{"formula": "Ta4CoCuAl4", "sg": "Amm2", "xc": "HSE06", "calculated band-gap energy [eV]": 0.0}
{"formula": "LaSc2Ga2", "sg": "I4/mmm", "xc": "PBEsol+SOC", "calculated band-gap energy [eV]": 0.0}
{"formula": "La3Ge", "sg": "Pm-3m", "case": "on the lattice of La3Sn", "xc": "AM05", "calculated band-gap energy [eV]": 0.0}
{"formula": "ZrNb2CN2", "sg": "Imm2", "xc": "SOGGA", "calculated band-gap energy [eV]": 0.0}
{"formula": "geikielite (magnesium titanium trioxide)", "expt.": "band gap 3.7 eV (geikielite)", "xc": "HISS", "calculated band-gap energy [eV]": 6.1}
{"formula": "InSc2AlSb4", "sg": "R3m", "xc": "r2SCAN", "calculated band-gap energy [eV]": 0.8}
{"formula": "BaMg2AgZn", "sg": "I4mm", "xc": "SOGGA", "calculated band-gap energy [eV]": 0.0}
{"formula": "NaZr2BiTe2", "sg": "R-3m", "case": "at 3 GPa", "xc": "HSE06", "calculated band-gap energy [eV]": 0.0}